When SrCaHf2O4F4 [Pm] is calculated with DFT (LDA) (remark: doubtful: it includes the strain energy of another functional's geometry), the enthalpy of mixing ΔH$_{mix}$ from the R3m end members CaHfO$_2$F$_2$ and SrHfO$_2$F$_2$ is 2.572 meV atom⁻¹.